Calculated properties

LAK on r2SCAN geometries predicts that an O atom (bonded to 4 Zn; 3.08 Å from the defect) at an O vacancy holding one H (charge +1; as H on metal; the missing O was bonded to 1 Ga and 2 Zn; nearest metals Zn at 1.7 Å, Zn at 1.9 Å, Ga at 2.4 Å, Zn at 2.8 Å and Zn at 2.8 Å) in amorphous Ga-Zn oxide (Ga:Zn = 1:5) (remark: such values missed their lab check; a learned potential made the glass) has an oxygen-17 quadrupolar coupling C_Q of -1.66 MHz.
LAK on r2SCAN geometries predicts that an O atom (bonded to 2 In and 2 Zn; 3.23 Å from the defect) at an O vacancy (charge +2; the missing O was bonded to 2 In and 2 Zn; nearest metals In at 2.2 Å, Zn at 2.3 Å, Zn at 2.5 Å, In at 2.7 Å and Zn at 2.9 Å) in amorphous indium-zinc oxide (1:1 In:Zn) (remark: such values missed their lab check; a learned potential made the glass; includes a lasting rearrangement of the glass) has an oxygen-17 quadrupolar coupling C_Q of -1.79 MHz.
r2SCAN with semicore states predicts that an O atom (bonded to 2 In and 1 Ga at 1.87 to 2.08 Å) in amorphous indium-gallium oxide (2:1 In:Ga) (pristine, quenched model 4) (remark: such values missed their lab check; a learned potential made the glass) has an oxygen-17 quadrupolar coupling C_Q of 5.04 MHz.
LAK on r2SCAN geometries gives an O atom (bonded to 3 Ga; 2.81 Å from the defect) at an O vacancy with one H 2.8 Å away (charge -1; as H on metal; the missing O was bonded to 3 Ga; the metals nearest to the vacant site are Ga at 1.5 Å, Ga at 1.7 Å, Ga at 2.2 Å, Ga at 3.2 Å and Ga at 3.3 Å) in amorphous indium-gallium oxide (1:5 In:Ga) (remark: such values missed their lab check; a learned potential made the glass; metals trap two of the electrons, and in HSE06 such forms are almost never as stable as charge +1) an oxygen-17 quadrupolar coupling C_Q of -3.07 MHz.